{"compound": "Cu2Pd4AuSn", "space_group": "No. 38", "method": "MS2", "remark": "doubtful: it includes the strain energy of another functional's geometry", "alloy formation enthalpy from the P-6m2 parent compounds Cu6AuSn and Pd6AuSn [meV per atom]": -82.56}